Computed values

compound	case	functional	remark	sole stable charge state within the Si₀.₇₅Ge₀.₂₅ band gap [e]
V_O near the SiO₂/Si₀.₇₅Ge₀.₂₅(001) interface, Si₀.₇₅Ge₀.₂₅ strained to Si	a-SiO₂ side of interface 1, d = 5.6 Å	HISS	one site in one model; shallow levels aren't counted	0.00